Simulation summary

r2SCAN predicts that Sr5Ca in Pmmn has a computed band-gap energy of 0.00 eV.

LDA gives Mg substituting for Tl in ScTlIn2Cl6 in R3 (1 in 4) a net spin magnetisation per cell of 1 μB and a largest local spin magnetic moment μ_spin of 0.375 μB.

r2SCAN gives a V_Mg[0] center in MgRuSi4 in Fmmm (24-atom supercell, referenced to the pure elements) a defect formation energy of 1.26 eV.

PBEsol+DMFT gives a V_O[0] center (next to 2 Ni) in BiInNi2O6 in R3 (periodic cell with 40 atoms) a largest paramagnetic-state d-shell local moment at long times of 1.689 μB and a largest instantaneous d-electron local moment of 1.802 μB.

MACE-MPA-0 (machine-learned potential) predicts that a V_Ga[0] center (site 2 of 3) in InGa2P3 in P2 (24-atom supercell, referenced to the pure elements) has a defect formation energy of 2.80 eV.

HSE06 predicts that an Au_Pd[0] center (next to 3 Au, 4 Pd and 5 Pt) in Pt3Pd4Au in C2/m (periodic cell with 32 atoms) has a near-Fermi-level density of states (DOS, window half-width ≈ 0.4 eV) of 1.032 states/eV per atom.

vdW-DF3-opt2 predicts that a V_Sr[0] center (11-fold site) in Sr2PdGe2 in C2/m (periodic cell with 30 atoms) has a near-Fermi-level density of states (DOS, window half-width ≈ 0.4 eV) of 0.536 states/eV per atom.

SCAN+rVV10 predicts that a V_S[0] center (next to 3 Ta) in TaSn3S2Se6 in P3m1 (36-atom supercell, referenced to the pure elements) (remark: doubtful: it includes the strain energy of another functional's geometry) has a defect formation energy of 2.62 eV.

r2SCAN predicts that Na2TiTeO6 in R3 has a volume per atom of 12.3 Å³/atom.

rev-vdW-DF2 gives a Zn_Se center (site 2 of 2) in gamma-gallium selenide in R3m (substituted fraction x = 1/14) a net spin magnetisation per cell of 1.962 μB and a largest local spin magnetic moment μ_spin of 0.189 μB.

r2SCAN predicts that the (10-10) facet of Hf3Cu4Si2 in P-62m (21.6 Å thick) has a near-Fermi-level density of states (DOS, window half-width ≈ 0.2 eV) of 0.410 states/eV per atom.

r2SCAN gives a V_I[0] center in RbGeBr2I in P21/m (periodic cell with 30 atoms) a net spin magnetisation per cell of 1 μB and a largest local spin magnetic moment μ_spin of 0.350 μB.

PBEsol predicts that Zr3Ti3CoSe2 in P31m has a near-Fermi-level density of states (DOS, window half-width ≈ 0.4 eV) of 0.832 states/eV per atom.

PET-OMat-S (machine-learned potential) gives Pt substituting for Be in BeTe in F-43m (1 in 16) a substitution energy of 1.68 eV.

HSE06 gives the (11-20) facet of Cs3Rb2CuSb2 in R-3m (12.5 Å thick) an ionization energy of 2.43 eV.

PBEsol gives CaSb2O4 in C2/m a density ρ of 5.139 g/cm^3, an average nearest-neighbor distance of 2.087 angstrom, a lattice parameter along the a axis of 11.00 angstrom, a lattice parameter b of 3.479 angstrom, a β (conventional cell) of 113.4 deg and a mean Sb–neighbor distance (3 nearest neighbors) of 2.082 angstrom.